DFT results

crystal & space group & theory & energy of formation [eV/atom] \\
\hline
GaMoB & No. 164 & DFT (r2SCAN) & -0.28 \\
Sn3LaSi3 & No. 148 & DFT (r2SCAN) & -0.29 \\
CoCrSi2 & No. 4 & DFT (r2SCAN) & -0.27 \\
PtCuAgS2 & No. 139 & r2SCAN+rVV10 & -0.07 \\